Computed values

* GdBiFe2O6 (space group Pm): HSE06, on the structure from r2SCAN electronic permittivity in HSE06 5.64
* NaGa(CN2)2 (space group Pnma): HSE06, on the structure from r2SCAN+rVV10 electronic permittivity in HSE06 3.01
* Mo3 Se4 Te2 (space group Cm): HSE06, on the structure from r2SCAN+rVV10 electronic permittivity in HSE06 13.27
* Cl6 Er1 Mg1 Rb1 (space group P312): HSE06, on the structure from r2SCAN+rVV10 electronic permittivity in HSE06 2.47
* SbSe2 (space group C2/m): HSE06, on the structure from r2SCAN+rVV10 electronic permittivity in HSE06 13.31
* O4 Pb1 Sc2 (space group Pnma): HSE06, on the structure from B3LYP electronic permittivity in HSE06 5.20
* Al1 F5 Sn1 (space group P2/c): HSE06, on the structure from r2SCAN electronic permittivity in HSE06 2.46
* K3 O14 V5 (space group P31m): HSE06, on the structure from r2SCAN electronic permittivity in HSE06 3.73
* ZnSnF4 (space group Pnna): HSE06, on the structure from r2SCAN electronic permittivity in HSE06 3.06
* RhPS (space group Pca21): HSE06, on the structure from r2SCAN+rVV10 electronic permittivity in HSE06 13.44
* Cr9O14 (space group R32): HSE06, on the structure from r2SCAN+U electronic permittivity in HSE06 5.11
* Br1 Li1 O3 (space group Pnma): HSE06, on the structure from r2SCAN electronic permittivity in HSE06 3.04